1. bare monoclinic HfO2(001), surface Hf atom (bonded to 7 O; 1.2 Å below the adsorbate-free surface's top heavy atom) beside reacted F2 (split into 2 × F (on Hf)), coverage 0.95 per nm²: r2SCAN+rVV10 (remark: the surface is metastable, as it has a lower form; other products may be lower) shortest Hf–O bond 2.01 Å, Hf-O bond length (max) 2.27 Å